Calculated properties

formula, case, functional, remark, result
"hydroxylated monoclinic HfO2(-111), with 2.3 terminal OH and 2.3 bridging OH per nm²", "Cl atom (bonded to Sn, and to Hf of the surface; Cl-Sn 2.37 Å, Cl-surface Hf 2.92 Å) of intact adsorbed SnCl4, coverage 0.76 per nm²", r2SCAN ΔSCF on r2SCAN+rVV10 geometries, not checked against measurements; a bond of the surface opens, Cl 2p3/2 binding energy minus that of Cl bonded to Sn in gaseous SnCl4 -1.59 eV; initial-state component of the Cl 2p3/2 binding energy shift with respect to Cl bound to Sn in gaseous SnCl4 -0.23 eV; final-state effect on the Cl 2p3/2 core-electron binding energy shift from Cl bonded to Sn in gaseous SnCl4 -1.36 eV
α-cristobalite SiO2(101) surface with 4.9 single silanol groups per nm², "band of the Si-O stretch of OH bonded to Si (mixed with the motion of the slab's own bonds; the lower in wavenumber of 2 such; one mode per cell) at the reacting site before the step O-HfCl3* + MeNH2 → O-HfCl2(NHMe)* + HCl (earlier: HfCl4 binds at O-H and loses Cl as HCl), A_cell = 1.6 nm²", DFT (PBEsol), not checked against measurements, absolute IR intensity A per cell (E-field perpendicular to the surface) 80 km/mol
OH-terminated amorphous InGaZnO4 (6.9 OH nm⁻²), "band of the O-H stretch of weakly hydrogen-bonded OH bonded to Ga (one mode per cell) at the reacting site before the step O-H* + TiCl4 → O-TiCl3* + HCl, A_cell = 1.2 nm²", r2SCAN+rVV10, "such values missed their lab check in r2SCAN+rVV10; one small patch, and a learned potential made the glass; rough for a hydrogen-bonded group", anharmonic wavenumber ν̃_anh (Morse approximation) 3491 cm^-1
amorphous indium gallium zinc oxide with an atomic ratio of In:Ga:Zn = 2:1:2, "O atom (bonded to 3 In and 1 Zn at 2.10 to 2.24 Å), defect-free quenched configuration #6", LAK on r2SCAN geometries, such values missed their lab check; a learned potential made the glass, nuclear quadrupole coupling constant C_Q of ¹⁷O 2.00 MHz
bare RuO2(110) surface, "ordered monolayer of the thiol C12H26S (R-SH → RS* + H*, R = dodecyl, H* on a surface anion), 2-molecule cell, 5.1 molecules/nm²", rev-vdW-DF2, "not checked against measurements; r2SCAN+rVV10's magnetism here may be an artefact; a packing that reacted further is lower, so the layer may not last; without spin, though the layer may be magnetic", energy of reaction per attached molecule starting from the unfunctionalised substrate and the gas (negative if downhill) -2.70 eV; reaction energy per unit area relative to the uncoated surface and gas-phase molecules (negative = favorable) -13.8 eV/nm²
amorphous Ga-Zn oxide (Ga:Zn = 1:2), "Zn atom (with a share of the trapped electrons; neighbours O at 1.98, 2.10 and 2.16 Å; nearest metal Zn at 2.37 Å; 3.68 Å from the defect) at interstitial H (charge -1; as a hydroxyl; nearest metals Ga at 2.3 Å, Zn at 2.4 Å, Ga at 2.6 Å, Ga at 2.7 Å and Zn at 2.8 Å)", HSE06 ΔSCF on r2SCAN geometries, "not checked against measurements; a learned potential made the glass; it may ionize in a larger cell; metals trap two of the electrons, and in HSE06 such forms are almost never as stable as charge +1; without the cell's charged background, about 0.2 eV higher per unit of positive charge", Zn 2p BE shift vs. mean Zn BE of the defect-free film -0.84 eV
amorphous indium gallium zinc oxide with an atomic ratio of In:Ga:Zn = 3:1:1, "In atom (with a share of the trapped electrons; neighbours O at 2.09, 2.10 and 2.11 Å; nearest metal In at 2.74 Å; 1.82 Å from the defect) at an O vacancy (charge 0; the missing O was bonded to 3 In and 1 Zn; nearest metals In at 1.8 Å, In at 2.1 Å, Zn at 2.4 Å, In at 2.4 Å and Ga at 2.9 Å)", LAK ΔSCF on r2SCAN geometries, not checked against measurements; a learned potential made the glass, In 3d BE shift vs. mean In BE of the defect-free film -0.10 eV
"Hf0.75Zr0.25O2:Si (Pca2₁, Si on 3.12% of cation sites)", "stress-free, single Hf23Zr8SiO64 special quasirandom structure, collective polarization reversal through the Pbcm intermediate with oxygen crossing the cation planes", DFT-LDA, the same calculation in r2SCAN+rVV10 missed its lab check; real films switch at far lower fields, "intrinsic coercive field for forward switching, from the steepest slope of the energy path 20.2 MV/cm; intrinsic switching field from the maximum slope of the energy path, backward 20.1 MV/cm"
Ru diffusion along the Σ3 (111)[1-10] symmetric tilt grain boundary in bcc Mo, -, r2SCAN meta-GGA, this method missed its lab check, "energy penalty for substitutional occupancy by Ru relative to its most stable state there 0.00 eV; ΔE_int for Ru (interstitial or interstitialcy, relative to the most stable Ru state there) 0.73 eV"
Ag at the coincidence interface of Rh(111) with Si-terminated 3C-SiC(111), "one solute atom per 0.75 nm², matched at 4:3 surface cells, rotated by 30°, SiC strained by 0.7% and 0.7%", DFT (PBEsol), "not checked against measurements; an idealized interface, with no sites tried inside the SiC", segregation energy at the preferred site with respect to the substitutional position in bulk Rh (negative = exothermic) -0.35 eV
HfO2/SiO2 on Si(110), O atom (bonded to 1 Si at 1.63 Å and 1 Hf at 1.91 Å with an angle of 163°; 5.1 Å from the defect's centre; at the SiO2/HfO2 interface nearest the channel's lower face) at interstitial H (charge -1; 0.6 Å into the amorphous SiO2 from the SiO2/HfO2 interface nearest the channel's lower face) in a stack, r2SCAN ΔSCF on HSE06 geometries, atoms' shifts narrowly missed their lab check; one small model of the interface, O 1s binding energy shift with respect to the same atom without the defect -0.18 eV
initially clean Si(100)-p(2×2) buckled-dimer surface with F at a coverage of 13.5 × 10¹⁴ cm⁻², "one impact of a neutral 25 eV Ne atom, along the surface normal, aiming point 0.1 Å from the uppermost Si atom, trajectory missing F 0.8 Å above the top by 1.30 Å and F 0.6 Å above the top by 1.50 Å, 0 K slab, depth d > 0 below the host's highest atom, d < 0 above it", r2SCAN molecular dynamics, "one trajectory, not a mean", ΔPE at 235.8 fs 9.77 eV